crystal	symmetry	method	result
ScNi4Si	Cmmm	r²SCAN	a-axis resistivity at 300 K 18 micro-ohm cm; resistivity ρ$_b$ at T = 300 K 13 micro-ohm cm; electrical resistivity along the c axis at 300 K 15 micro-ohm cm
Ca$_2$RhAgN	P4/mmm	r²SCAN	a-axis resistivity at 300 K 28 micro-ohm cm; electrical resistivity along the c axis at 300 K 3.5 micro-ohm cm
YPt$_5$Al$_2$	I4/mmm	PBEsol + SOC	a-axis resistivity at 300 K 14 micro-ohm cm; electrical resistivity along the c axis at 300 K 11 micro-ohm cm
Hf$_3$Cu$_4$Ge$_2$	P$\bar{6}$2m	r²SCAN	a-axis resistivity at 300 K 61 micro-ohm cm; electrical resistivity along the c axis at 300 K 60 micro-ohm cm